First-principles data

| formula | symmetry | method | result |
|---|---|---|---|
| C32H24Br4N8O10Zn | No. 2 | r2SCAN+rVV10 | nearest neighbours (O–H) 0.97 Å; nearest neighbours (C–H) 1.08 Å; nearest neighbours (C–O) 1.24 Å; nearest neighbours (C–N) 1.30 Å; nearest neighbours (C–C) 1.38 Å; nearest neighbours (C–Br) 1.89 Å |
| La2Sc4Ge3O2 | No. 139 | r2SCAN | field gradient Vzz (La) 0.66 ×10²¹ V/m²; field gradient's asymmetry (La) 0.00; quadrupole coupling size (La) 3.27 MHz; highest NQR line (La) 0.700 MHz; field gradient Vzz (Sc) -2.87 ×10²¹ V/m²; field gradient's asymmetry (Sc) 0.25 |
| Na2ZrGe2O7 | P-1 | HSE06 | calculated least direct gap 5.68 eV; calculated band gap with spin-orbit coupling 5.68 eV |
| Cs2IrAgH6 | No. 164 | r2SCAN | hole mass (along c) 3.5 m_e |
| ScZrRuCu | P4mm | r2SCAN | quadrupole coupling size (Zr) 8.62 MHz; highest NQR line (Zr) 2.58 MHz; field gradient Vzz (Ru) 3.23 ×10²¹ V/m²; field gradient's asymmetry (Ru) 0.00; quadrupole coupling size (Ru) 36.0 MHz; highest NQR line (Ru) 10.8 MHz |
| Sr3AsP2 | No. 189 | r2SCAN+SOC | valence spin splitting 0.00 meV; conduction spin splitting 0.00 meV |
| RbTl4Cl5 | No. 71 | r2SCAN+rVV10 | band centre from the valence band top (filled shells, Cl 3p) -2.09 eV |
| CuAsO2 | No. 5 | r2SCAN+SOC | valence spin splitting 4 meV; conduction spin splitting 62 meV |
| TaMnP | Pnma | r2SCAN | mean Bader basin volume (Ta) 13.5 Å³; mean Bader basin volume (Mn) 10.5 Å³; mean Bader basin volume (P) 15.8 Å³ |
| ScFe4Sb12 | Im-3 | r2SCAN | formation energy -0.01 eV/atom |
| Sr2PaScAs4 | No. 10 | r2SCAN+rVV10 | electrons per atom (filled shells, Pa 6d) 2.9; electrons per atom (filled shells, Pa 5f) 1.6; band centre from the valence band top (filled shells, Pa 5f) -0.97 eV; electrons per atom (filled shells, Sc 3d) 1.6; electrons per atom (filled shells, As 4s) 1.6; band centre from the valence band top (filled shells, As 4s) -9.69 eV |
| V2MoRh | No. 123 | r2SCAN | net magnetic moment 0.20 μB/atom |